Zr3WRu2Si3 (Amm2), +1% biaxial strain in the (100) plane by GGA-PBEsol => density of states within about 0.2 eV of the Fermi level 0.360 states/eV per atom, energy relative to the unstrained cell 2.706 meV/atom, mean in-plane stress, positive in tension 2.970 GPa
Zn$_2$SnSeTe$_2$ (P$\bar{3}$m1, no. 164) by TPSS => density of states within about 0.2 eV of the Fermi level 0.181 states/eV per atom
PtPdTe$_2$ (Pmmm, no. 47) by WC => density of states within about 0.2 eV of the Fermi level 0.190 states/eV per atom, mean Fermi velocity 5.227 10⁵ m/s
Ti$_5$C$_2$N$_3$ (R$\bar{3}$m, no. 166), (0001) in-plane biaxial strain of +1% by GGA-PBEsol => density of states within about 0.2 eV of the Fermi level 0.292 states/eV per atom, energy relative to the unstrained cell 3.502 meV/atom, mean in-plane stress, positive in tension 5.960 GPa
GaCuO$_2$ (Cmc2$_1$, no. 36), (001) in-plane biaxial strain of +0.75% by GGA-PBE => density of states within about 0.2 eV of the Fermi level 0.365 states/eV per atom
WTaS$_2$Se$_2$ (P$\bar{6}$m2, no. 187) by WC => density of states within about 0.2 eV of the Fermi level 0.456 states/eV per atom
Fe2O3 (R-3c), -3% biaxial strain in the (0001) plane by revPBE => density of states within about 0.2 eV of the Fermi level 0.774 states/eV per atom, spin polarisation near the Fermi level -98.27 %, largest spin moment on one atom 0.867 μB; vs experiment: unstrained Fe2O3 (α, R-3c): ordered moment 4.9 μB (for Fe, 4.2 K)
GaGe2SbTe5 (P3m1) by rev-vdW-DF2 => density of states within about 0.2 eV of the Fermi level 0.305 states/eV per atom
ZrWSe$_2$Te$_2$ (P3m1, no. 156), at the lattice parameters of WMoSe$_2$Te$_2$ by rVV10 => density of states within about 0.2 eV of the Fermi level 0.507 states/eV per atom
MoSnSe$_4$, isolated sheet, in-plane uniaxial ε = +1.6%, ⊥ shortest lattice translation by RPBE => density of states within about 0.2 eV of the Fermi level 0.326 states/eV per atom
Mo3Ir (Pm-3n) by r²SCAN => density of states within about 0.2 eV of the Fermi level 1.074 states/eV per atom
TiN by LDA => density of states within about 0.2 eV of the Fermi level 0.386 states/eV per atom, mean Fermi velocity 7.556 10⁵ m/s, shear modulus (Hill average) 212.7 GPa, Young's modulus (Hill average) 524.0 GPa, elastic constant C11 692.6 GPa, elastic constant C12 142.0 GPa; vs experiment: shear modulus 173 GPa (Brillouin scattering), Young's modulus 440 GPa, C11 625 GPa (cubic), C12 165 GPa (cubic)
HfRhGe (P-62m), at 2 GPa by LDA (VWN) => density of states within about 0.2 eV of the Fermi level 0.670 states/eV per atom
RuZrN$_2$ (P4/mmm, no. 123) by GGA-PBE => density of states within about 0.2 eV of the Fermi level 0.731 states/eV per atom, mean Fermi velocity 3.258 10⁵ m/s, spin polarisation near the Fermi level -35.22 %, largest spin moment on one atom 0.483 μB
Cd$_2$CaBaSi$_2$ (Pmm2, no. 25) by RPBE => density of states within about 0.2 eV of the Fermi level 0.372 states/eV per atom
TaTiTe$_4$ (P$\bar{3}$m1, no. 164) by r2SCAN+rVV10 => density of states within about 0.2 eV of the Fermi level 0.552 states/eV per atom
B19 IrW, applied [001]–[010] shear of +3.38% by LAK => density of states within about 0.2 eV of the Fermi level 0.577 states/eV per atom, mean Fermi velocity 5.889 10⁵ m/s
A15 AuTa$_3$, under biaxial strain of +3% in the (110) plane, other dimensions fixed by GGA-PBEsol => density of states within about 0.2 eV of the Fermi level 1.431 states/eV per atom, mean in-plane stress, positive in tension 12.49 GPa
V2HfSi (Fm-3m), +3% uniaxial strain along [001] by LDA (remark: doubtful) => density of states within about 0.2 eV of the Fermi level 0.981 states/eV per atom, mean Fermi velocity 1.908 10⁵ m/s
Hg$_5$S$_3$Te$_2$ (I4/mmm, no. 139) by LDA => density of states within about 0.2 eV of the Fermi level 0.413 states/eV per atom
Pt$_3$Gd (Pm$\bar{3}$m, no. 221) by LDA => density of states within about 0.2 eV of the Fermi level 0.661 states/eV per atom, mean Fermi velocity 4.160 10⁵ m/s, spin polarisation near the Fermi level -2.59 %, largest spin moment on one atom 6.986 μB
NbHf$_2$N$_2$ (R3m, no. 160) by GGA-PBE => density of states within about 0.2 eV of the Fermi level 0.371 states/eV per atom
A15 GaMo$_3$ (Pm$\bar{3}$n, no. 223) by LDA => density of states within about 0.2 eV of the Fermi level 0.440 states/eV per atom
Ca2TiMnO6 (P4/mmm) by GGA-PBE (remark: not the ground state; doubtful) => density of states within about 0.2 eV of the Fermi level 0.072 states/eV per atom, spin polarisation near the Fermi level 73.50 %
In$_2$AuCuAg$_4$ (Pmm2, no. 25), at the lattice parameters of Ag$_4$CuNiIn$_2$ by GGA-PBE => density of states within about 0.2 eV of the Fermi level 0.307 states/eV per atom
ZrTa4C5 (C2/m), +1.2% biaxial strain in the (001) plane by GGA-PBE => density of states within about 0.2 eV of the Fermi level 0.295 states/eV per atom, energy relative to the unstrained cell 6.728 meV/atom, mean in-plane stress, positive in tension 7.666 GPa
WC-type MoN (P$\bar{6}$m2, no. 187) by LDA => density of states within about 0.2 eV of the Fermi level 0.524 states/eV per atom, mean Fermi velocity 6.469 10⁵ m/s
LaMg2Ge2 (P-3m1) by LAK => density of states within about 0.2 eV of the Fermi level 0.509 states/eV per atom
InBSb$_2$ (P3m1, no. 156) by rVV10 => density of states within about 0.2 eV of the Fermi level 0.269 states/eV per atom, mean Fermi velocity 4.680 10⁵ m/s
MoTi$_2$N$_3$ (Immm, no. 71), at 4 GPa by GGA-PBEsol => density of states within about 0.2 eV of the Fermi level 0.447 states/eV per atom
LaVSe4 (P2/m) by LDA => density of states within about 0.2 eV of the Fermi level 0.702 states/eV per atom, spin polarisation near the Fermi level 62.65 %, largest spin moment on one atom 1.709 μB
AlSb (Pmmn, no. 59) by WC => density of states within about 0.2 eV of the Fermi level 0.498 states/eV per atom, mean Fermi velocity 7.205 10⁵ m/s